compound  case  functional  remark  passivation reaction energy (negative if exothermic) exchanging atoms with Si and α-Ga (Fermi level at mid-gap of In0.5Ga0.5As) [eV]
a Ga dangling bond (backed by three As) with Si in place of the Ga near the interface of Al2O3 on In0.5Ga0.5As(110)  1.1 Å into the In0.5Ga0.5As from interface 1, the upper (110) face of In0.5Ga0.5As against Al2O3  HISS  one site in one model; a hybrid's energy for a metal is a doubtful reference; not checked against measurements  1.26